First-principles data

[HSE06 on r²SCAN geometries] amorphous InGaZnO4, Ga atom (bonded to 4 O; 2.79 Å from the defect) at interstitial H (charge -1; as a hydroxyl; nearest metals Zn at 2.4 Å, Zn at 2.5 Å, Zn at 2.6 Å, In at 2.6 Å and Ga at 2.8 Å) (remark: such values missed their lab check; a learned potential made the glass; it may ionize in a larger cell; metals trap two of the electrons, and in HSE06 such forms are almost never as stable as charge +1): nuclear quadrupole coupling constant C_Q of ⁷¹Ga = 14.7 MHz